crystal & space group & system & theory & result \\
\hline
ZnScAlSeTe3 & P1 & - & PBEsol & electron band mass 0.42 m0 \\
Be$_2$Sn$_2$P$_3$Bi & C2, #5 & - & r²SCAN & average Bi-site bond length (2 nearest neighbors) 2.505 angstrom \\
Al$_4$N$_2$AsSb & Pmm2, #25 & -2% isotropic strain within the (100) plane & optB88-vdW & calculated bandgap energy 0.00 eV \\
PbMoSe3Te & Pm & - & rev-vdW-DF2 & average volume per atom 25.8 A^3/atom \\
Fe$_2$V$_2$O$_7$ & C2/c, #15 & - & r²SCAN & net spin moment 0.73 Bohr magnetons per atom \\
SrZrN2 & I-42d & at 6 GPa & MACE-MPA-0 (machine-learned potential) & average volume per atom 16.4 A^3/atom \\
FePd$_3$Cu & Cmcm, #63 & - & HSE06 & net spin moment 0.88 Bohr magnetons per atom \\
CoPt$_7$ & I4/mmm, #139 & - & r2SCAN+SOC & net spin moment 0.45 Bohr magnetons per atom \\